Crystal	System	Theory	Remark	d_min(Cu–Cu) [angstrom]	Largest bond length d(Cu–Cu) [angstrom]	Length of the Cu-F bond to the adsorbed species [angstrom]
Cu(111) (clean surface)	surface Cu atom (bonded to 9 Cu, and to F of the adsorbate; level with the adsorbate-free surface's top heavy atom; one of 5 alike) beside reacted GeF4 (split into F3Ge (on Cu) and F (on Cu)), adsorbate coverage of 1.14 per nm²	r2SCAN+rVV10	other products may be lower	2.47	2.63	2.05